{"formula": "non-crystalline SnO2", "case": "one Ar atom, at one cell's lowest site, centred 2.06 Å from the nearest atom of the undisturbed glass, closest contact Ar to O 2.70 Å", "xc": "r²SCAN on r²SCAN+rVV10 geometries", "remark": "not checked against measurements; a learned potential made the glass; bonds of the glass change", "energy of solution from the gas phase (negative if energetically favourable) [eV]": 2.18}
{"formula": "amorphous In-Ga-Zn-O (In:Ga:Zn = 5:1:6)", "case": "Ga atom (bonded to 4 O; 2.55 Å from the defect) at interstitial H (charge +1; as a hydroxyl; nearest metals Zn at 2.4 Å, Ga at 2.5 Å, In at 2.7 Å, In at 2.7 Å and In at 3.0 Å)", "xc": "HSE06 on r²SCAN geometries", "remark": "such values missed their lab check; a learned potential made the glass; includes a lasting rearrangement of the glass", "nuclear quadrupole coupling constant C_Q of ⁷¹Ga [MHz]": 15.3}
{"formula": "reaction RuO(dmbd)* → Ru(dmbd)* + O* on Ru(10-11)", "case": "dmbd: 2,3-dimethylbutadiene", "xc": "harmonic transition-state theory on optB88-vdW//rev-vdW-DF2", "remark": "the same calculation in rev-vdW-DF2 missed its lab check on barriers", "log10(kf/s⁻¹) at 200 °C": 12.4, "log10(kf/s⁻¹) at 300 °C": 12.5, "log10(kf/s⁻¹) at 400 °C": 12.5, "common logarithm of the rate constant of the back reaction in s⁻¹ per site, at 300 °C and unit coverages": 9.7}
{"formula": "saturated GaAs(110) with one Ga–OH bond per topmost Ga and one As–H bond per topmost As", "case": "band of the O-H stretch of OH bonded to Ga (5 modes per cell) at the reacting site before the step O-H* + MoO2Cl2 → O-MoO2Cl* + HCl, 1.4 nm² cell", "xc": "DFT (PBEsol)", "mean bond length ⟨r⟩ of the stretching bonds [angstrom]": 0.974}
{"formula": "β-Si3N4(0001) with 6.0 F and 6.0 NH per nm²", "case": "C atom (in C4H10Al; bonded to 3 H and C; one of 2 alike) of reacted AlEt3 (split into C4H10AlF (with F from the slab, on F) and C2H5 (on Si)), coverage 0.67 per nm²", "xc": "r²SCAN+rVV10", "remark": "other products may be lower", "C–H bond length [angstrom]": 1.09, "d(C–C) [angstrom]": 1.54, "z − z(top heavy atom of the adsorbate-free surface) [angstrom]": 4.4}
{"formula": "reaction Al(CH3CH(CH2)CH3)I2* → AlI2* + CH3CH(CH2)CH3* on Al/Cu-terminated η2-CuAl(001) (axes b < c < a)", "xc": "harmonic transition-state theory on optB88-vdW//rev-vdW-DF2", "remark": "the same calculation in rev-vdW-DF2 missed its lab check on barriers", "log10(kf/s⁻¹) at 200 °C": 6.2, "log10(kf/s⁻¹) at 300 °C": 7.3, "log10(kf/s⁻¹) at 400 °C": 8.0, "common logarithm of the rate constant of the back reaction in s⁻¹ per site, at 300 °C and unit coverages": 8.7, "log10 of the reaction probability per incident gas molecule at 300 °C": 0.0}
{"formula": "reaction Co(EtCp)2(g) + Al(CH3)3(g) → CoAl(s) + 19/9 cyclo[C(CHCH3)CHCHCHCH](g) + 11/18 H2(g) + 20/9 CH4(g)", "xc": "optB88-vdW//rev-vdW-DF2", "remark": "this method missed its lab check, putting depositions too far uphill", "E_elec(products) − E_elec(reactants) [eV]": -0.19, "ΔrG at 200 °C, pi = 1 bar for every gas [eV]": -2.06, "ΔrG at 300 °C, pi = 1 bar for every gas [eV]": -2.40, "ΔrG at 400 °C, pi = 1 bar for every gas [eV]": -2.74}
{"formula": "inward fluorine diffusion at RuAl(100) (Al-terminated)", "case": "the most weakly bound atom of an adsorbed layer of 9.8 F atoms/nm² (7 per cell), with the others left on the surface, from its most stable site on the surface to that up to 2.15 Å deep", "xc": "RPBE on rescaled rev-vdW-DF2 geometries", "remark": "not checked against measurements; the saddle leads to a state with another adatom moved", "Ea (overall, without ZPE) [eV]": 2.66}
{"formula": "dissociation of gaseous AlH2(NiPr2) into AlH2 and NiPr2", "xc": "CCSD(T)//ωB97X-D3(BJ)", "remark": "not checked against measurements", "BDE at 0 K [eV]": 4.04}
{"formula": "solid Cr(C11H10)(CO)3 (C11H10 has SMILES C1=CC2CC1c1ccccc12)", "case": "molecular crystal, space group Pna21, 4 formula units per primitive cell", "xc": "rev-vdW-DF2", "remark": "this method missed its lab check on differences between like compounds; probably too high, as the crystal has no thermal expansion or disorder", "ΔS_sub(298 K, 1 bar) [J/(mol K)]": 217}
{"formula": "monoclinic hafnium dioxide", "sg": "P21/c, no. 14", "case": "Lu_Hf–V_O complex, charge 0, spin 1/2, on the O site with 3 Hf at a mean 2.08 Å, about C1 symmetry, nucleus: Hf with 6 O at 2.04 to 2.23 Å, 3.44 Å from the atom with the most spin", "xc": "HSE06 hybrid DFT", "remark": "hardly checked against measurements for such a metal; the orbital term is left out, and may be large; the isotropic part lacks core polarization", "hafnium-177 hyperfine interaction tensor eigenvalue closest to zero [MHz]": 70.2, "¹⁷⁷Hf A-tensor eigenvalue of intermediate magnitude [MHz]": 74.0, "principal component of A(¹⁷⁷Hf) with the largest absolute value [MHz]": 102}
{"formula": "Zr on Mo's site beside an adatom of H in free-standing monolayer 2H-MoSe2", "xc": "rev-vdW-DF2", "thermodynamically stable charge state with the Fermi level at mid-gap [e]": -1}
{"formula": "hydrogen-passivated (2×1) reconstruction of the germanium (001) surface, outside the reaction site", "case": "reaction Br* + H* → HBr(g) (recombinative desorption) at facing atoms of two dimer rows (Ge-Br and Ge-H), 2.56 nm² cell", "xc": "transition-state theory on HSE06-D3(BJ)//r²SCAN+rVV10", "remark": "r2SCAN+rVV10 missed its lab check on barriers; a spin crossing wasn't calculated; the products lie above the transition state", "log₁₀ of the first-order rate constant for barrier crossing at 300 °C, in s⁻¹": -6.5, "log₁₀ of the first-order rate constant for barrier crossing at 400 °C, in s⁻¹": -3.5, "log₁₀ of the first-order rate constant for barrier crossing at 500 °C, in s⁻¹": -1.3}
{"formula": "the reaction Cu(vtms)* → Cu* + vtms* on Cu(111)", "case": "vtms: vinyltrimethylsilane, SiC5H12", "xc": "r²SCAN+rVV10//rev-vdW-DF2", "remark": "this method puts whole depositions too far uphill", "reaction energy at infinite separation of the adsorbed species [eV]": 0.72}
{"formula": "Ca/Si co-substituted wurtzite GaN with cation-site fractions of 16.7% Ca and 16.7% Si", "case": "(0001) film at +2% biaxial strain, one quasi-random Ga32Ca8Si8N48 cell, uniform polarization reversal through the layered hexagonal structure", "xc": "DFT-LDA", "remark": "not checked against measurements", "ΔEsw (switching barrier) [meV per formula unit]": 407.3, "energy of the polarization-reversed state with respect to the starting state, for a fixed dopant arrangement [meV per formula unit]": 1.4, "spontaneous polarisation along c, taken as half the switched charge [μC cm⁻²]": 121.5}
{"formula": "Au on Ti's site in amorphous Ti38B25N37", "case": "mean over sites", "xc": "r2SCAN meta-GGA", "remark": "a learned potential made the glass", "Bader charge on the Au atom [e]": -0.29, "VB(Au) [Å³]": 20.3, "μ(Au) [Bohr magnetons]": 0, "shortest Au–X distance (X = any atom) [angstrom]": 2.08}
{"formula": "α-In2Se3-structured In2S3 bilayer, face to face through the fourfold sides, AcBbA BcCaB → AcBbA CaAbC sliding", "case": "under a vertical pressure of 4 GPa, sites lettered from the bottom, anions in capitals", "xc": "rev-vdW-DF2", "remark": "not checked against measurements; a layer's own planes slip at some shifts, so it may keep its form only by symmetry", "in-plane lattice parameter a constrained to the monolayer value [angstrom]": 3.891, "change in electrostatic potential difference across the slab (vacuum above minus vacuum below) [mV]": -46.6, "switchable vertical polarization in 2D (half the absolute difference in areal dipole density between the two states) [pC/m]": 0.206}
{"formula": "a shorted capacitor of polar (Pca21) Hf0.5Zr0.5O2 (001) between W(110) electrodes", "case": "8 cation planes thick, ordered alloy, bcc W strained to fit the film, abrupt single-domain model, polarization counted from cubic fluorite, polarized from bottom to top, with one added O atom between cation planes 3 and 4 from the bottom, one per 79 Å², neutral cell", "xc": "PBEsol on r²SCAN+rVV10 geometries", "remark": "not checked against measurements", "added-O formation energy with O2 at 0 K as reference, no corrections [eV]": 1.31}
{"formula": "alpha-quartz germanium oxide", "case": "P_Ge–V_Ge complex, charge -3", "xc": "r2SCAN meta-GGA", "Bader charge of one O atom 3.7 Å from the defect center [e]": -1.43, "Bader charge of one O atom 3.8 Å from the defect center [e]": -1.24, "Bader charge of one O atom 3.9 Å from the defect center [e]": -1.26, "Bader charge of one O atom 4.0 Å from the defect center [e]": -1.43, "Bader charge of one Ge atom 4.0 Å from the defect center [e]": 2.49, "Bader charge of one O atom 4.1 Å from the defect center [e]": -1.24}
{"formula": "free-standing 2H-MoS2 monolayer with an adsorbed Nb atom", "xc": "HSE06 hybrid DFT", "remark": "the same atoms are lower as another defect; such sites, shapes and spins missed their lab check", "total magnetic moment (spin only) in charge state -1 [Bohr magnetons]": 4, "Nb–S bond length to the nearest neighbor (q = -1) [angstrom]": 2.29, "Nb height above the top atomic layer in charge state -1 [angstrom]": 1.31, "Bader charge on Nb (q = -1) [e]": 1.06}
{"formula": "a single Mn adatom at an A step (with a square microfacet) of Mg(0001)", "xc": "r²SCAN+rVV10", "remark": "the adatom is metastable, as it's lower once it enters or rearranges the surface", "distance to the nearest Mg atom at the step's foot [angstrom]": 2.87, "unsigned Hirshfeld atomic spin moment at the foot of the step [Bohr magnetons]": 4.77}
{"formula": "gas-phase silylation reaction MoBr4 + SiH2Cl2 → Mo(SiHCl2)Br3 + HBr", "xc": "PBE0-D3(BJ)//ωB97X-D3(BJ)", "remark": "not checked against measurements", "enthalpy change of the reaction at 298 K [kJ mol⁻¹]": 78.4}
{"formula": "the gas-phase dissociative electron attachment e⁻ + Pd(OH)(dmap) → Pd(OH)⁻ + dmap", "case": "dmap: 1-dimethylamino-2-propoxo", "xc": "r²SCAN-D4//ωB97X-D3(BJ)", "remark": "not checked against measurements", "thermodynamic energy threshold E_thr at 0 K [eV]": 1.73}
{"formula": "silicon-I", "case": "As_Si–S_Si complex, charge 0, spin 1/2, about Cs symmetry, nucleus: Si with 1 S at 2.30 Å and 3 Si at 2.33 to 2.35 Å, with the most spin, mean of 2 alike", "xc": "PBEsol on HSE06 geometries", "remark": "the cell is far too small for this state", "local spin population from Voronoi analysis [electrons]": 0.074}
{"formula": "monoclinic zirconium oxide", "sg": "P21/c, no. 14", "case": "Cl_O–La_Zr complex, charge -1, spin 1/2, on the O site with 3 Zr at a mean 2.09 Å, about C1 symmetry, nucleus: Zr with 6 O at 2.05 to 2.30 Å and 1 Cl at 2.49 Å, with the most spin", "xc": "r²SCAN on HSE06 geometries", "remark": "hardly checked against measurements for such a metal; much of the isotropic part may be the PAW potential's error; the isotropic part is numerically unsure by about 3 MHz; the orbital term is left out, and may be large; the isotropic part lacks core polarization; in a test radical the isotropic part was over 25% off the all-electron value", "isotropic ⁹¹Zr HFCC [MHz]": 48.6}
{"formula": "breaking of the Si-Ge bond in a cluster model of SiGe, Si(GeH3)(OH)2-GeH3, on reaction with HF2⁻ in the aqueous phase", "case": "4 further explicit waters, etchant at 1 mol/L, associative path", "xc": "PBE0-D3(BJ)/SMD//B3LYP-D4", "remark": "this method missed its lab check", "G(reactant complex) − G(separated reactants) at 25 °C [kJ mol⁻¹]": 6.1, "Gibbs free energy change at 25 °C from the separated reactants to transition state 1 (Si-F bond-forming step) [kJ mol⁻¹]": 46.8, "G_rel of the 1st intermediate (adduct, T = 25 °C, referenced to separated reactants) [kJ mol⁻¹]": 29.9, "Gibbs energy of the Si–Ge cleavage transition state (TS2) at 25 °C measured from the reactants at infinite separation [kJ mol⁻¹]": 34.1, "Gibbs free energy of the second intermediate (bond cleaved, new group on the central atom) relative to the separated reactants at 25 °C [kJ mol⁻¹]": 13.7, "ΔG‡ of TS3 (step with 2 H transfers) with respect to the separated reactants at 25 °C [kJ mol⁻¹]": 15.4}
{"formula": "shorted metal-ferroelectric-metal structure of Pca2_1 Hf0.5Zr0.5O2(001) with Ti-terminated TiN(111) as top and bottom electrodes", "case": "8 cation planes thick, ordered alloy, rock-salt TiN strained to fit the film, abrupt single-domain model, polarization counted from cubic fluorite, with 1/2 O removed for each outermost cation at its top interface", "xc": "LDA on r²SCAN+rVV10 geometries", "remark": "not checked against measurements; such voltages were far off in lab checks, mostly with the wrong sign", "Vbi at D = 0 (top electron barrier minus bottom) [V]": 0.07}
{"formula": "Si-Ge bond-breaking step in wet etching of SiGe (modeled by the Si(OH)3-Ge(SiH3)3 cluster) by liquid water", "case": "3 further explicit waters, in pure water, associative path", "xc": "r²SCAN-D4/SMD//B3LYP-D4", "remark": "this method missed its lab check; the change with temperature is unreliable; ωB97M-V's barriers for Ge and SiGe are far above those from measured etch rates", "base-10 logarithm of the per-bond Eyring rate (s⁻¹) in neat water at 80 °C": 3.4, "base-10 logarithm of the per-bond Eyring rate (s⁻¹) in neat water at 160 °C": 3.6}
{"formula": "clean α-Al2O3(0001) slab", "case": "surface O atom (bonded to 2 Al, and to C of the adsorbate; 0.2 Å above the adsorbate-free surface's top heavy atom) beside intact adsorbed COS, coverage 0.73 per nm²", "xc": "r²SCAN+rVV10", "shortest O-Al bond distance [angstrom]": 1.90, "d_max(O–Al) [angstrom]": 1.99, "surface–adsorbate O–C bond length [angstrom]": 1.37}
{"formula": "gas-phase ion-pair formation e⁻ + GaCpCl2 → GaCl2⁻ + Cp⁺ + e⁻", "xc": "CCSD(T)//ωB97X-D3(BJ)", "remark": "not checked against measurements", "thermodynamic energy threshold E_thr at 0 K [eV]": 8.02}
{"formula": "gaseous AlCl2(NEt2)", "case": "name: dichloro(diethylamido)aluminium", "xc": "binary-encounter-Bethe (BEB) theory on G0W0 levels//ωB97X-D3(BJ)", "remark": "not checked against measurements", "σ_ion (total, electron impact, 70 eV) [Å²]": 23.3, "σ_ion (total, electron impact, 100 eV) [Å²]": 22.5, "σ_ion (total, electron impact, 200 eV) [Å²]": 17.5, "σ_ion (total, electron impact, 500 eV) [Å²]": 10.1, "σ_ion (total, electron impact, 1000 eV) [Å²]": 6.06}
{"formula": "Hf-doped α-Ga2O3 (R-3c) with 3.12% of the Ga sites substituted (1.3×10²¹ cm⁻³)", "case": "periodic array of neutral dopants, at the undoped r2SCAN lattice, site symmetry 3", "xc": "r2SCAN meta-GGA", "remark": "not checked against measurements", "mean bond distance between the hafnium atom and its first neighbours [angstrom]": 2.057, "d_min(Hf–NN) [angstrom]": 1.990, "length of the longest bond between hafnium and its nearest neighbours [angstrom]": 2.123, "Hf offset from the regular lattice position [angstrom]": 0.02, "average bond length of the replaced host atom before doping [angstrom]": 1.999}